{"formula": "La3ZnO", "sg": "#74", "xc": "r2SCAN with the coupling to phonons", "Sommerfeld constant from r2SCAN with any spin-orbit coupling correction included [mJ/(mol K²)]": 12.82}
{"formula": "BiIn4Se3", "sg": "#139", "xc": "Eliashberg theory (on r2SCAN's linear response, with PBEsol's spin-orbit correction)", "Sommerfeld constant from r2SCAN with any spin-orbit coupling correction included [mJ/(mol K²)]": 13.45, "T_c (anisotropic Eliashberg, r2SCAN, any SOC correction included) [K]": 5.5, "dimensionless e-ph coupling constant": 0.97, "superconducting critical temperature T_c from the isotropic Eliashberg equations [K]": 5.4, "r2SCAN Fermi-surface spread of the superconducting gap Δ_k, including any spin-orbit correction [%]": 24, "London magnetic penetration depth of the defect-free crystal (r2SCAN plus any SOC correction) [nm]": 55}
{"formula": "Sc2SbS", "sg": "#62", "xc": "Eliashberg theory (on r2SCAN's linear response, with PBEsol's spin-orbit correction)", "Sommerfeld constant from r2SCAN with any spin-orbit coupling correction included [mJ/(mol K²)]": 3.90, "T_c (anisotropic Eliashberg, r2SCAN, any SOC correction included) [K]": 0.0, "dimensionless e-ph coupling constant": 0.18, "r2SCAN superconducting transition temperature from isotropic Eliashberg theory including any spin-orbit correction [K]": 0.0, "λ⟨ω²⟩ (r2SCAN, with any SOC correction) [meV²]": 111, "logarithmic moment ω_log of the Eliashberg spectral function at the r2SCAN level, after any spin-orbit correction [meV]": 22.1}
{"formula": "Ca2HfN2", "sg": "#164", "xc": "Eliashberg theory (on r2SCAN's linear response, with PBEsol's spin-orbit correction)", "Sommerfeld constant from r2SCAN with any spin-orbit coupling correction included [mJ/(mol K²)]": 4.91, "T_c (anisotropic Eliashberg, r2SCAN, any SOC correction included) [K]": 0.0, "dimensionless e-ph coupling constant": 0.23, "superconducting critical temperature T_c from the isotropic Eliashberg equations [K]": 0.0, "λ⟨ω²⟩ (r2SCAN, with any SOC correction) [meV²]": 352, "logarithmic moment ω_log of the Eliashberg spectral function at the r2SCAN level, after any spin-orbit correction [meV]": 29.3}
{"formula": "Zr6Ti12O", "sg": "#166", "xc": "r2SCAN with the coupling to phonons", "Sommerfeld constant from r2SCAN with any spin-orbit coupling correction included [mJ/(mol K²)]": 61.90}
{"formula": "Pt7AgSb2", "sg": "#139", "xc": "Eliashberg theory (on r2SCAN's linear response, with PBEsol's spin-orbit correction)", "Sommerfeld constant from r2SCAN with any spin-orbit coupling correction included [mJ/(mol K²)]": 15.12, "T_c (anisotropic Eliashberg, r2SCAN, any SOC correction included) [K]": 0.0, "EPC constant λ (r2SCAN, SOC-corrected where applicable)": 0.32, "r2SCAN superconducting transition temperature from isotropic Eliashberg theory including any spin-orbit correction [K]": 0.0, "λ × mean-squared phonon energy [meV²]": 47, "logarithmic moment ω_log of the Eliashberg spectral function at the r2SCAN level, after any spin-orbit correction [meV]": 10.0}
{"formula": "BaAg4Ge2", "sg": "Cmmm", "xc": "r2SCAN with the coupling to phonons", "Sommerfeld constant from r2SCAN with any spin-orbit coupling correction included [mJ/(mol K²)]": 9.74}
{"formula": "LiSc3Ru2", "sg": "#123", "xc": "r2SCAN with the coupling to phonons", "Sommerfeld constant from r2SCAN with any spin-orbit coupling correction included [mJ/(mol K²)]": 8.67}
{"formula": "BaAgGa6", "sg": "#123", "xc": "r2SCAN with the coupling to phonons", "Sommerfeld constant from r2SCAN with any spin-orbit coupling correction included [mJ/(mol K²)]": 8.77}
{"formula": "YZnSn", "sg": "P63/mmc", "xc": "Eliashberg theory (on r2SCAN's linear response, with PBEsol's spin-orbit correction)", "Sommerfeld constant from r2SCAN with any spin-orbit coupling correction included [mJ/(mol K²)]": 1.24, "T_c (anisotropic Eliashberg, r2SCAN, any SOC correction included) [K]": 0.0, "dimensionless e-ph coupling constant": 0.14, "r2SCAN superconducting transition temperature from isotropic Eliashberg theory including any spin-orbit correction [K]": 0.0, "λ⟨ω²⟩ (r2SCAN, with any SOC correction) [meV²]": 37, "ω_log [meV]": 14.1}
{"formula": "Hf2SiAs3", "sg": "P-4m2", "xc": "Eliashberg theory (on r2SCAN's linear response, with PBEsol's spin-orbit correction)", "Sommerfeld constant from r2SCAN with any spin-orbit coupling correction included [mJ/(mol K²)]": 5.15, "T_c (anisotropic Eliashberg, r2SCAN, any SOC correction included) [K]": 0.4, "dimensionless e-ph coupling constant": 0.415, "r2SCAN superconducting transition temperature from isotropic Eliashberg theory including any spin-orbit correction [K]": 0.3, "London magnetic penetration depth of the defect-free crystal (r2SCAN plus any SOC correction) [nm]": 63, "ξ_0 (clean limit, r2SCAN + any SOC correction) [nm]": 1796}
{"formula": "Nb5Bi", "sg": "#65", "xc": "Eliashberg theory (on r2SCAN's linear response, with PBEsol's spin-orbit correction)", "Sommerfeld constant from r2SCAN with any spin-orbit coupling correction included [mJ/(mol K²)]": 14.21, "T_c (anisotropic Eliashberg, r2SCAN, any SOC correction included) [K]": 1.4, "dimensionless e-ph coupling constant": 0.51, "superconducting critical temperature T_c from the isotropic Eliashberg equations [K]": 1.4, "r2SCAN Fermi-surface spread of the superconducting gap Δ_k, including any spin-orbit correction [%]": 48, "London magnetic penetration depth of the defect-free crystal (r2SCAN plus any SOC correction) [nm]": 69}